triclinic In5SnBiSb2Te (space group P1, triclinic) was studied in BEEF-vdW, where its elastic Debye temperature equals 160.5 K.
Within DFT-PBEsol, tetragonal ordered In0.2Al0.8N (space group I-4, tetragonal) is found to have an elastic Debye temperature of 722.5 K.